Calculated properties

| crystal | symmetry | case | method | remark | result |
|---|---|---|---|---|---|
| Ti3Mo5 | P4mm, No. 99 | - | AM05 | doubtful | density of states within about 0.2 eV of the Fermi level 0.969 states/eV per atom |
| SrS4 | P2/m | - | r2SCAN+rVV10 | doubtful | density of states within about 0.2 eV of the Fermi level 0.419 states/eV per atom |
| Sr2Al3Sn | R-3m, No. 166 | - | HSE12s | - | density of states within about 0.2 eV of the Fermi level 0.368 states/eV per atom |
| NaMgAu2In2 | P-3m1 | - | r2SCAN+SOC | - | density of states within about 0.2 eV of the Fermi level 0.282 states/eV per atom |
| Cu2HgPbS4 | I-42m | - | rVV10 | - | density of states within about 0.2 eV of the Fermi level 0.384 states/eV per atom |
| CuAl2-type AgIn2 | - | -1.5% biaxial strain in the (110) plane | HISS | - | density of states within about 0.2 eV of the Fermi level 0.291 states/eV per atom; energy relative to the unstrained cell 0.710 meV/atom; mean in-plane stress, positive in tension -0.682 GPa |
| BaCdSn | P6_3/mmc, No. 194 | - | WC | - | density of states within about 0.2 eV of the Fermi level 0.136 states/eV per atom |
| Ti4N3 | Cmmm, No. 65 | - | DFT-PBEsol | - | density of states within about 0.2 eV of the Fermi level 0.504 states/eV per atom; shear modulus (Hill average) 129.2 GPa; Young's modulus (Hill average) 328.8 GPa; Poisson's ratio (Hill average) 0.273; longitudinal speed of sound in a polycrystal 8.858 km/s; transverse speed of sound in a polycrystal 4.952 km/s |